Simulation summary

RPBE on r2SCAN geometries run on Ru (space group P63/mmc), Pd on Ru's site at the top of the slip by 1/3[1-100] on (0001) (remark: not checked against measurements; the reference site may not be converged) finished: segregation energy at the site closest to the fault plane (negative = bound) = -0.437 eV